r2SCAN gives α-Bi2O3 (P21/c) a decomposition energy per O<sub>2</sub> released of 4.28 eV per molecule and a first-step weight loss due to O<sub>2</sub> release of 10.3 %.
r2SCAN+U gives layered Li<sub>2</sub>MnO<sub>3</sub> (#12) a decomposition energy per O<sub>2</sub> released of 5.73 eV per molecule and a first-step weight loss due to O<sub>2</sub> release of 6.8 %.
r2SCAN gives K2SnO3 (Pnma) a decomposition energy per O<sub>2</sub> released of 5.80 eV per molecule and a first-step weight loss due to O<sub>2</sub> release of 6.5 %.